Computed values

According to HSE06, Sr2AgBi in P4/mmm has a theoretical band-gap energy (incl. SOC) of 0.00 eV.
According to r2SCAN, MnRu5 in P-62m has a N(E_F) of 0.69 per eV per atom.